Calculated properties

Formula, Symmetry, Method, Remark, Enthalpy of mixing ΔH_mix from the R3m end members In3Ga2P2As3 and In3Al2P2As3 [meV atom⁻¹]
ordered In0.6Al0.2Ga0.2P0.4As0.6, Pm, DFT (LDA), doubtful: it includes the strain energy of another functional's geometry, 1.084
ordered In0.6Al0.3Ga0.1P0.4As0.6, Pm, DFT-HSE06, -, -1.807